Simulation summary

clean Mo(110) surface after uptake of 7.2 F atoms/nm², reaction 1/2 F2(g) → F(surface), 0.84 nm² cell by r2SCAN+rVV10 (remark: this method missed its lab check) => average reaction energy from zero to this coverage -4.38 eV, mean energy change of the reaction on going from 4.8 nm⁻² to this coverage -4.42 eV